Calculated properties

According to PBE, a Si substitutional on Al (site 2 of 4) in IrAl [P3m1, No. 156] (under -3% of biaxial strain in the (0001) plane, 1 in 16) has a substitutional energy of 0.57 eV. According to revPBE, a Sb substitutional on Zr in ZrSeF2 [P4/mmm, No. 123] (1 in 8) (remark: doubtful: it includes the strain energy of another functional's geometry) has a substitutional energy of 5.77 eV.